With evGW0@r2SCAN, we obtain for the point defect P_S in Be1 S2 Zn1 in P-4m2 (on 1 of 16 sublattice sites) a calculated widest gap in the density of states around EF of 2.276 eV and a calculated electronic gap between occupied and empty levels of 1.217 eV. With HSE06, we obtain for the point defect Ga_W in scheelite-type barium tungstate (on 1 of 8 sublattice sites) a calculated widest gap in the density of states around EF of 3.475 eV, a calculated electronic gap between occupied and empty levels of 0.811 eV, a total spin moment ms of the cell of 3 Bohr magnetons and a highest spin moment of any atom of 0.652 Bohr magnetons. Calculations on the point defect Be_Cu in chalcopyrite copper gallium sulfide in I-42d (on 1 of 8 sublattice sites) with HSE06 yield a calculated widest gap in the density of states around EF of 2.038 eV and a calculated electronic gap between occupied and empty levels of 0.000 eV. In the lab, undoped CuGaS2 (chalcopyrite, I-42d) shows a band gap of 2.5 eV. Calculations on the point defect Te_Cl in Cl2 I2 K2 Mg1 in I4/mmm (on 1 of 10 sublattice sites) with RS-DDH (remark: doubtful) yield a calculated widest gap in the density of states around EF of 2.882 eV. With r2SCANh, we obtain for Ba2ZrGeO6 in Fm-3m a calculated widest gap in the density of states around EF of 5.495 eV and a calculated electronic gap between occupied and empty levels of 5.495 eV. With HSE06, we obtain for the point defect Na_Si (site 2 of 3) in orthorhombic barium disilicide in Pnma (on 1 of 16 sublattice sites) a calculated widest gap in the density of states around EF of 0.350 eV, a calculated electronic gap between occupied and empty levels of 0.350 eV, a total spin moment ms of the cell of 1 Bohr magnetons and a highest spin moment of any atom of 0.160 Bohr magnetons. As measured, undoped BaSi2 (Pnma) has a band gap of 1.3 eV. Calculations on the point defect Si_Ga in Ga1 P1 Se3 Te1 in P1 (on 1 of 6 sublattice sites) with PBEsol+D3 yield a calculated widest gap in the density of states around EF of 0.774 eV and a calculated electronic gap between occupied and empty levels of 0.000 eV. With r2SCAN, we obtain for a neutral H interstitial in BiF3 in Pnma (32-atom cell) a calculated widest gap in the density of states around EF of 3.567 eV and a calculated electronic gap between occupied and empty levels of 1.226 eV. Calculations on La2TeH4 in R-3m with HSE06 yield a calculated widest gap in the density of states around EF of 2.582 eV and a calculated electronic gap between occupied and empty levels of 2.582 eV. With PBE0-1/3, we obtain for the neutral point defect V_Zn in Mn1 O2 S2 Sr2 Zn1 in Cm (supercell size: 32 atoms) (remark: doubtful) a calculated widest gap in the density of states around EF of 1.649 eV. With HISS, we obtain for a 2D form of Hf1 Se6 Sn1 Zr1 (remark: doubtful) a calculated widest gap in the density of states around EF of 1.137 eV. With B1WC, we obtain for A-lanthanum oxide a calculated widest gap in the density of states around EF of 5.152 eV and a calculated electronic gap between occupied and empty levels of 5.152 eV. Experiment gives it a band gap of 6.0 eV.